DFT results

compound  symmetry  case  functional  result
trigonal Al3 As1 In1 Sb3  P3m1  +2% biaxial strain in the (11-20) plane  r2SCAN  volume 29.9 Å³ per atom
rhombohedral B1 Pb1 Zr2  R$\bar{3}$m  on the lattice of Zr2GaB  TASK  density of states within about 0.2 eV of the Fermi level 0.297 states/eV per atom